Ga4SnSb2Se [I-42m] / r2SCAN+rVV10 / lowest optical vibration at Γ: 55 cm⁻¹ / highest vibration at Γ, with the longitudinal shift: 240 cm⁻¹ / mean frequency of the polar vibrations: 167 cm⁻¹
O6 Ru2 Sr1 [P-31m] / r²SCAN / lowest optical vibration at Γ: 127 cm⁻¹
sodium ozonide [Imm2] / r²SCAN / lowest optical vibration at Γ: 145 cm⁻¹
Bi2 Fe1 Ga1 O6 [P1] / r2SCAN+U / lowest optical vibration at Γ: 49 cm⁻¹
Ag2 Cd1 Si1 Te4 [I-4] / lattice dynamics at Γ (perturbation theory in HSE06+D3, with r2SCAN's k-mesh correction) / lowest optical vibration at Γ: 20 cm⁻¹ / highest vibration at Γ, without the longitudinal shift: 364 cm⁻¹
MnTiO3 [R3c] / r2SCAN+U / lowest optical vibration at Γ: 160 cm⁻¹
Gd1 O3 Rb1 Zn1 [Cmcm] / r²SCAN / lowest optical vibration at Γ: -21 cm⁻¹